Simulation summary

crystal  symmetry  case  functional  remark  result
GaAl6As6P  #160  -  MACE-MPA-0 (machine-learned potential)  without LO-TO splitting  highest-frequency Γ mode without LO–TO splitting 378 cm⁻¹
SnSi3C4  P-43m  +1% biaxial strain in the (111) plane  DFT-PBEsol  -  unit-cell parameter a 4.549 Å; D_calc 4.429 g/cm3; mean nearest-neighbour distance 1.942 Å; shortest center-to-vertex distance in the Si coordination polyhedron 1.916 Å; distance from Si to its farthest first-shell neighbor 1.931 Å; strain component in the direction normal to (111) -0.300 %
NaV2S4 (sodium vanadium sulfide)  #10  -  MACE-MPA-0 (machine-learned potential)  -  formation energy per atom -0.98 eV/atom
MgMnO2  R-3m  -  DFT-PBEsol  not the ground state  frequency of the lowest Γ-point optical mode (negative values denote imaginary frequencies) 153.1 cm⁻¹